1. H loss from adsorbed Si3H8 to give SiH3SiHSiH3* and H* on the Ni/Si termination of NiSi(111) after preadsorption of 8.6 CO/nm², 1.16 nm² cell: harmonic transition-state theory on optB88-vdW//rev-vdW-DF2 (remark: the same calculation in rev-vdW-DF2 missed its lab check on clean surfaces' barriers; the surface itself rearranges; the layer rearranges into a higher form than its reference, and a lower one may exist; the barrier may be too high, as the path starts above the reactants' lowest state) 300 °C reverse rate constant per site at unit coverages, log10(k/s⁻¹) -0.3
2. α-cristobalite SiO2(101) with 4.9 single silanols per nm², etch step (*O)2SiF2 + HCl(g) + NH3(g) → (*O)SiClF2 + *OH + NH3(g) (HCl breaking the Si-O back bond, with NH3 as the proton's relay; once the site has reacted with 1 HF), 1.63 nm² cell: transition-state theory on RPBE//r2SCAN+rVV10 (remark: r2SCAN+rVV10 missed its lab check on barriers; a higher saddle may lie on the way; a proton is already shared or passed in the adsorbed state; the products lie above the transition state; the saddle covers only a later part of the step) log10 k (k in s⁻¹, reaction from the adsorbed state, 25 °C) -9.9, log10 k (k in s⁻¹, reaction from the adsorbed state, 250 °C) -0.2, log10 k (k in s⁻¹, reaction from the adsorbed state, 600 °C) 4.9
3. m-HfO2, Rh(i), in its lowest form at each charge: HSE (remark: not checked against measurements) lowest principal value of the elastic dipole tensor for q = -1, E_F = E_VBM (positive = expansive) 5.4 eV, second-largest principal value of the elastic dipole tensor P_ij at q = -1 with the Fermi level at the valence band edge (positive sign for expansion) 13.8 eV, P_max(q = -1, E_F = E_VBM), largest eigenvalue of the elastic dipole tensor (positive = expansion) 19.1 eV
4. chlorinated α-Al2O3(0001), with 5.1 terminal Cl and 5.1 bridging OH per nm², recoil ejection of AlCl from the surface, kick along the outward normal to the group fragment of 1 Al and 1 Cl as a whole, which has 3 Al-O bonds to the surface and whose Al lies 2.09 Å below the highest atom, 1.37 nm² cell at 0 K, one trajectory after a recoil of 20.64 eV: r2SCAN molecular dynamics net potential-energy increase ΔE_p after 6.78 fs 1.82 eV, net potential-energy increase ΔE_p after 13.74 fs 4.87 eV, net potential-energy increase ΔE_p after 21.14 fs 7.91 eV, net potential-energy increase ΔE_p after 30.76 fs 11.08 eV, net potential-energy increase ΔE_p after 41.26 fs 12.65 eV, net potential-energy increase ΔE_p after 53.26 fs 13.73 eV
5. ordered Mg0.25Zn0.75Se [P-43m], La(Zn), an ordered alloy: r²SCAN QTAIM charge of the La atom with the defect in the +1 charge state 1.85 e
6. the transition state of the gas-phase oxidative addition Rh(CH2CHCH2)(CO) + N2H4 → Rh(CH2CHCH2)(NH2)2(CO), singlet path: ωB97X-D3(BJ) (remark: spin-contaminated) breaking-bond distance r(N–N) 1.97 angstrom, breaking-bond N-N bond order (Mayer) 0.58, interatomic distance of the shorter forming Rh-N bond 2.01 angstrom, transition-state Mayer bond order of the shorter forming Rh-N bond 0.60, rhodium–nitrogen distance in the longer forming bond 2.28 angstrom, Mayer bond order of the longer forming Rh–N bond 0.44
7. the reaction Co(CH2CHCH2)(CO)3(g) + 1/2 CH3CH2OH(g) → Co(s) + 3/2 CH2CCH2(g) + 1/2 CH3CHO(g) + 3/2 CO2(g): optB88-vdW//rev-vdW-DF2 (remark: this method missed its lab check, putting depositions too far uphill) electronic reaction energy ΔE_r 1.46 eV, Gibbs reaction energy at 200 °C, all gases at 1 bar each 0.01 eV, Gibbs reaction energy at 300 °C, all gases at 1 bar each -0.26 eV, Gibbs reaction energy at 400 °C, all gases at 1 bar each -0.52 eV
8. β-Si3N4(0001) surface with 6.0 NH2/nm² and 6.0 NH/nm², reaction N-H* + BF3 → N-BF2* + HF (first ligand exchange), 1.50 nm² cell: r2SCAN+rVV10 ε_HOMO of the product slab relative to the vacuum level after removal of any volatile product -4.77 eV, lowest unoccupied energy level of the product slab with respect to vacuum, without any gaseous by-product -0.80 eV, shift in the cell's dipole toward the vacuum after the step and purge of any gaseous product, referenced to the pre-step surface -0.44 e Å
9. dissociation of adsorbed CpH into adsorbed Cp and H on Si/Ti-terminated Ti5Si3(0001): harmonic transition-state theory on rev-vdW-DF2 (remark: this method missed its lab check on barriers; the program warned about an electronic state) log10 of the forward rate constant in s⁻¹ at 200 °C 8.7, log10 of the forward rate constant in s⁻¹ at 300 °C 9.5, log10 of the forward rate constant in s⁻¹ at 400 °C 10.0, 300 °C reverse rate constant per site at unit coverages, log10(k/s⁻¹) -3.3, log₁₀ of the surface reaction probability per collision from the gas phase at 300 °C 0.0
10. an extra F atom in amorphous W4N, in one cell, at the highest saddle of the easiest endless path, with nearby atoms W 2.05, W 2.07, W 2.50 Å away, without zero-point energy: RPBE on rescaled r2SCAN geometries (remark: not checked against measurements; a most stable site has a host atom moved to another place, and a lower one may have been missed; an unconverged hop may be higher; for H in metallic glasses such barriers are mostly above the measured ones; a learned potential made the glass) activation energy for diffusion 2.52 eV
11. anatase TiO2:Ta (I41/amd) with Ta_Ti on 6.25% of Ti sites, 1.8×10²¹ cm⁻³, periodic array of neutral dopants, at the undoped r2SCAN lattice, no spin-orbit coupling: TASK on r2SCAN geometries (remark: not checked against measurements) free-electron-to-donor ratio n/N_D 1
12. reaction Rh(acac)(cod)* → Rh(cod)* + acac* on Rh(111) precovered with 4.5 C2H5 per nm², 1.57 nm² cell, acac: acetylacetonate, cod: 1,5-cyclooctadiene: r2SCAN+rVV10//rev-vdW-DF2 (remark: the same calculation in rev-vdW-DF2 missed its lab check on clean surfaces' barriers; the barrier may be too high, as the path starts above the reactants' lowest state; the slab's lower magnetic state isn't used) reaction barrier measured from the adsorbed reactant 0.99 eV, E_a,app (from the gas-phase reactant) -0.03 eV
13. otherwise adsorbate-free InP(110) surface, reaction Ga(CH3)2* → GaCH3* + CH3* (decomposition of an adsorbed fragment; the group's CH3 moves to a surface In atom that is bonded to its site, and its Ga atom bonds to a surface P atom that is two bonds from its site) at two bonded surface atoms (In-CH3 and P-Ga(CH3)2), 1.47 nm² cell: r2SCAN+rVV10 (remark: this method missed its lab check on barriers) activation energy E_a 0.77 eV, reverse activation energy 0.43 eV
14. Ce-doped InGaZnO4 (R3m, 11.1% of Zn sites substituted, 1.4×10²¹ cm⁻³), crystal with Ga and Zn in separate layers, periodic array of neutral dopants, at the undoped r2SCAN lattice, no spin-orbit coupling: r²SCAN (remark: not checked against measurements) electron Fermi energy (E_F − E_c) from the unperturbed host band structure at the same carrier concentration 1.338 eV, DOS at the Fermi level in the rigid-band approximation (undoped host, same electron density) 2.1e+21 per eV per cm³
15. oxygen interstitial (O_i) in amorphous In-Ga oxide with In:Ga = 1:5, at a site where it rests at charge 0 as a peroxide ion, with O bonded to Ga at 1.87 Å, Ga at 2.12 Å, and O bonded to Ga at 1.89 Å: DD-PBE0 (remark: a learned potential made the glass; not checked against measurements, and a related check on crystals missed; a single hole may be bound too weakly; one site in one model; includes a lasting rearrangement of the glass) E_CBM - E(0/-) 1.81 eV, E_CBM - E(-/2-) 2.34 eV, E(0/-) - E_VBM 2.64 eV, E(-/2-) - E_VBM 2.11 eV
16. aqueous cleavage of the Ge-H bond of Ge(GeH3)3-H (a cluster model of germanium) by HF with H3O⁺, 3 further explicit waters, etchant at 1 mol/L, its parts already together, direct path with no adduct: LC-ωPBE-D3(BJ)/SMD//B3LYP-D4 (remark: this method missed its lab check) G(reactant complex) − G(separated reactants) at 25 °C 22.4 kJ/mol, Gibbs free energy of activation for Ge–F bond formation, Ge–H bond cleavage and 3 H transfers at 25 °C relative to the separated reactants 136.2 kJ/mol, G(product complex) − G(separated reactants) at 25 °C 18.1 kJ/mol
17. a-InGaZnO (In:Ga:Zn = 1:1:2), Zn atom (bonded to 4 O; 2.85 Å from the defect) at an O vacancy holding one H (charge -1; as H on metal; the missing O was bonded to 1 In and 3 Zn; nearest metals Zn at 1.7 Å, In at 1.8 Å, Zn at 2.2 Å, Zn at 2.5 Å and Zn at 3.5 Å): r²SCAN (remark: such values missed their lab check; a learned potential made the glass; it may ionize in a larger cell; metals trap two of the electrons, and in HSE06 such forms are almost never as stable as charge +1) ⁶⁷Zn quadrupole coupling constant (C_Q) 26.3 MHz, η_Q 0.72
18. amorphous In-Ga mixed oxide with a molar In-to-Ga ratio of 2:1, O atom (bonded to 3 In and 1 Ga at 1.89 to 2.46 Å), defect-free, quenched sample 4: HSE06 on r2SCAN geometries (remark: such values missed their lab check; a learned potential made the glass) ¹⁷O quadrupolar coupling constant C_Q 3.08 MHz
19. bare Si(001) slab with the (2×1) reconstruction, band of the Si-H stretch of SiH bonded to three Si (one mode per cell) at the reacting site after the step GeH3CH3(g) → GeH2CH3* + H* (at the two atoms of one dimer (bare Si and bare Si)), 2.4 nm² cell: rev-vdW-DF2 (remark: not checked against measurements; the product may have lower forms) absolute IR intensity A per cell (E-field perpendicular to the surface) 12 km/mol
20. wurtzite GaN [P63mc], Ca on Ga's site, charge 0, spin 1/2, about Cs symmetry: r2SCAN on HSE06 geometries spin population summed over all Ca atoms 0.04 electrons, spin population summed over all Ga atoms -0.03 electrons, spin population summed over all N atoms 0.99 electrons
21. IrAl [Pm-3m], O at a vacancy of Ir near Ir on Al's site: r²SCAN (remark: not checked against measurements; may not be converged with the cell's size) formation energy relative to that of interstitial O next to a vacancy of Al -0.55 eV
22. Al [Fm-3m], randomly placed Ir atoms on Al sites, 12.0 per 100 lattice sites, atoms at rest, averaged over directions: LDA + Kubo-Greenwood on PBEsol geometries residual electrical resistivity 55.0 μΩ·cm, ρ_res/c (c = defect concentration) 4.6 μΩ cm per % of sites
23. reaction TiCl4* → TiCl3* + Cl* on Al-terminated γ-TiAl(110) precovered with 17.5 Al per nm², 1.37 nm² cell: harmonic transition-state theory on r2SCAN+rVV10//rev-vdW-DF2 (remark: the same calculation in rev-vdW-DF2 missed its lab check on clean surfaces' barriers; the energy of spin polarization is rev-vdW-DF2's; DFT didn't follow the whole path; the slab's lower magnetic state isn't used; may be too fast, as any rise to the separated fragments isn't counted) log10 of the forward rate constant in s⁻¹ at 200 °C 9.4, log10 of the forward rate constant in s⁻¹ at 300 °C 10.0, log10 of the forward rate constant in s⁻¹ at 400 °C 10.4, log₁₀ of the surface reaction probability per collision from the gas phase at 300 °C 0.0
24. HfB2 [P6/mmm], Cr(Hf), rich limits set by the pure elements or spontaneous vacancies, ignoring other compounds: r²SCAN (remark: not checked against measurements; may not be converged with the cell's size) heat of solution of bulk chromium at the Hf-rich limit 3.23 eV, heat of solution of bulk chromium at the B-rich limit 0.02 eV
25. crystalline InGaZnO4 (R3m) containing 7.7×10²⁰ cm⁻³ of substitutional Tl on 6.25% of the Zn positions, crystal with Ga and Zn in separate layers, periodic array of neutral dopants, at the undoped r2SCAN lattice, no spin-orbit coupling: LAK on r2SCAN geometries (remark: not checked against measurements; one dopant per cell can't show mixed charge states) free-electron-to-donor ratio n/N_D 1
26. reactant-side complex (gas-phase oxidative addition, MoBr4 + CH3OH → MoH(CH3O)Br4), triplet: PBE0-D3(BJ)//ωB97X-D3(BJ) (remark: not checked against measurements) relative enthalpy at 298 K (vs. separated reactants) -64.7 kJ/mol
27. ordered Hf0.5Zr0.5O2 [Pc], Sr(Hf)–Sr(Hf), polar orthorhombic phase, Hf and Zr in alternate (001) planes, charge -2: r²SCAN (remark: such values missed their lab check, which had only other elements) initial-state shift in Zr 3d core-electron binding energy (ΔCEBE) from its perfect-crystal value, for a single atom 3.1 Å from the defect center -0.71 eV
28. 2H-MoTe2 (P63/mmc) with S on 6.25% of the Te sites (1.6×10²¹ cm⁻³), bulk layered crystal, periodic array of neutral dopants, at the undoped r2SCAN+rVV10 lattice, no spin-orbit coupling: LAK on r2SCAN+rVV10 geometries (remark: not checked against measurements) number of free charge carriers in the host bands per impurity atom 0.00
29. a-InGaZnO (In:Ga:Zn = 3:2:1), O atom (bonded to 1 In and 2 Ga at 1.81 to 2.34 Å), defect-free, quenched sample 8: r²SCAN (remark: such values missed their lab check; a learned potential made the glass) ¹⁷O quadrupolar coupling constant C_Q 5.28 MHz, η_Q 0.70
30. 4H-SiC [P63mc], Ga on Si's site next to interstitial O, in its lowest form at each charge: DD-r2SCAN (remark: not checked against measurements) ΔV_rel (q = +1, E_F = E_V) 13.9 Å3, relaxation volume ΔV_rel of the +1 charge state, Fermi energy at the conduction band edge 14.4 Å3, rate of change of the formation energy with equibiaxial tensile strain in (001), charge +1, Fermi level at the top of the valence band -325 meV/%, lowest slope of formation energy vs. tensile strain among defect orientations, uniaxial stress along [100], charge +1, Fermi level at the valence band maximum -145 meV/%, upper limit over orientations of the formation energy vs. tensile strain slope, uniaxial stress along [100], charge +1, Fermi energy at the valence band edge -99 meV/%
31. anatase (TiO2), Mg(Ti), net spin 1 μB at charge -1 and 0 μB at charge -2: r²SCAN (remark: one charge is never the lowest (negative U)) generalized coordinate change ΔQ, charge states -1/-2 2.24 amu^½ Å, maximum displacement of any atom between the q = -1 and q = -2 geometries 0.18 angstrom
32. single Fe atom adsorbed on monolayer 1T-HfS2: transition-state theory on PBEsol with r2SCAN+rVV10's prefactor (remark: the same calculation in r2SCAN+rVV10 missed its lab check on barriers) jump rate per path along the easiest diffusion direction at 25 °C 6.2e-12 s⁻¹, jump rate per path along the easiest diffusion direction at 100 °C 4.1e-07 s⁻¹, jump rate per path along the easiest diffusion direction at 250 °C 0.13 s⁻¹, jump rate per path along the easiest diffusion direction at 400 °C 140 s⁻¹